scalar-relativistic Hartree-Fock run on isolated neutral Fe–As atom pair, lowest state identified, atoms colliding head-on, vs. initial relative kinetic energy (remark: not checked against measurements) finished: distance of closest approach (at 3 eV) = 1.863 Å, distance of closest approach (at 10 eV) = 1.570 Å, distance of closest approach (at 30 eV) = 1.292 Å, distance of closest approach (at 100 eV) = 1.016 Å, distance of closest approach (at 300 eV) = 0.785 Å, distance of closest approach (at 1000 eV) = 0.550 Å
scalar-relativistic ωB97M-V run on isolated neutral As–Kr atom pair, lowest state identified, atoms colliding head-on, vs. initial relative kinetic energy (remark: not checked against measurements) finished: distance of closest approach (at 1 eV) = 2.627 Å, distance of closest approach (at 3 eV) = 2.092 Å, distance of closest approach (at 10 eV) = 1.710 Å, distance of closest approach (at 30 eV) = 1.416 Å, distance of closest approach (at 100 eV) = 1.102 Å, distance of closest approach (at 300 eV) = 0.837 Å
scalar-relativistic LDA run on isolated neutral B–As atom pair, lowest state identified, atoms colliding head-on, vs. initial relative kinetic energy (remark: not checked against measurements) finished: distance of closest approach (at 1 eV) = 1.346 Å, distance of closest approach (at 3 eV) = 1.293 Å, distance of closest approach (at 10 eV) = 1.168 Å, distance of closest approach (at 30 eV) = 0.982 Å, distance of closest approach (at 100 eV) = 0.730 Å, distance of closest approach (at 300 eV) = 0.530 Å
scalar-relativistic CCSD(T) run on isolated neutral Pt–Au atom pair, lowest state identified, atoms colliding head-on, vs. initial relative kinetic energy (remark: not checked against measurements) finished: distance of closest approach (at 300 eV) = 1.031 Å
scalar-relativistic CCSD(T) run on isolated neutral O–Ga atom pair, lowest state identified, atoms colliding head-on, vs. initial relative kinetic energy (remark: not checked against measurements) finished: distance of closest approach (at 1000 eV) = 0.3938 Å
scalar-relativistic PBE0 run on isolated neutral Te–La atom pair, lowest state identified, atoms colliding head-on, vs. initial relative kinetic energy (remark: not checked against measurements) finished: distance of closest approach (at 1000 eV) = 0.746 Å, distance of closest approach (at 3000 eV) = 0.537 Å
scalar-relativistic MP2 run on isolated neutral He–Sn atom pair, lowest state identified, atoms colliding head-on, vs. initial relative kinetic energy (remark: not checked against measurements) finished: distance of closest approach (at 1000 eV) = 0.2832 Å, distance of closest approach (at 3000 eV) = 0.1605 Å
scalar-relativistic Hartree-Fock run on isolated neutral Mo–Ta atom pair, lowest state identified, atoms colliding head-on, vs. initial relative kinetic energy (remark: not checked against measurements) finished: distance of closest approach (at 300 eV) = 0.937 Å, distance of closest approach (at 1000 eV) = 0.707 Å, distance of closest approach (at 3000 eV) = 0.521 Å
scalar-relativistic CCSD(T) run on an isolated pair of neutral Br and Sn atoms, lowest electronic state found, head-on collision, by centre-of-mass energy (remark: not checked against measurements) finished: distance of closest approach (at 1000 eV) = 0.673 Å, distance of closest approach (at 3000 eV) = 0.4743 Å
scalar-relativistic ωB97M-V run on isolated neutral La–W atom pair, lowest state identified, atoms colliding head-on, vs. initial relative kinetic energy (remark: not checked against measurements; lacks spin-orbit coupling, which matters here) finished: distance of closest approach (at 1 eV) = 1.872 Å, distance of closest approach (at 3 eV) = 1.813 Å, distance of closest approach (at 10 eV) = 1.674 Å, distance of closest approach (at 30 eV) = 1.490 Å, distance of closest approach (at 100 eV) = 1.244 Å, distance of closest approach (at 300 eV) = 1.006 Å
scalar-relativistic LDA run on isolated neutral Cl–K atom pair, lowest state identified, atoms colliding head-on, vs. initial relative kinetic energy (remark: not checked against measurements) finished: distance of closest approach (at 1 eV) = 1.799 Å, distance of closest approach (at 3 eV) = 1.720 Å, distance of closest approach (at 10 eV) = 1.537 Å, distance of closest approach (at 30 eV) = 1.256 Å, distance of closest approach (at 100 eV) = 0.960 Å, distance of closest approach (at 300 eV) = 0.706 Å
scalar-relativistic MP2 run on isolated neutral Li–B atom pair, lowest state identified, atoms colliding head-on, vs. initial relative kinetic energy (remark: not checked against measurements) finished: distance of closest approach (at 1000 eV) = 0.1211 Å, distance of closest approach (at 3000 eV) = 0.0539 Å
scalar-relativistic Hartree-Fock run on isolated neutral Ti–Zn atom pair, lowest state identified, atoms colliding head-on, vs. initial relative kinetic energy (remark: not checked against measurements) finished: distance of closest approach (at 3 eV) = 2.041 Å, distance of closest approach (at 10 eV) = 1.612 Å, distance of closest approach (at 30 eV) = 1.282 Å, distance of closest approach (at 100 eV) = 0.974 Å, distance of closest approach (at 300 eV) = 0.729 Å, distance of closest approach (at 1000 eV) = 0.521 Å
scalar-relativistic ωB97M-V run on isolated neutral Sc–Ti atom pair, lowest state identified, atoms colliding head-on, vs. initial relative kinetic energy (remark: not checked against measurements) finished: distance of closest approach (at 1 eV) = 1.787 Å, distance of closest approach (at 3 eV) = 1.623 Å, distance of closest approach (at 10 eV) = 1.417 Å, distance of closest approach (at 30 eV) = 1.196 Å, distance of closest approach (at 100 eV) = 0.927 Å, distance of closest approach (at 300 eV) = 0.704 Å
scalar-relativistic ωB97M-V run on isolated neutral K–Pt atom pair, lowest state identified, atoms colliding head-on, vs. initial relative kinetic energy (remark: not checked against measurements) finished: distance of closest approach (at 300 eV) = 0.851 Å, distance of closest approach (at 1000 eV) = 0.622 Å, distance of closest approach (at 3000 eV) = 0.439 Å
scalar-relativistic MP2 run on isolated neutral As–Sr atom pair, lowest state identified, atoms colliding head-on, vs. initial relative kinetic energy (remark: not checked against measurements) finished: distance of closest approach (at 1000 eV) = 0.617 Å, distance of closest approach (at 3000 eV) = 0.4339 Å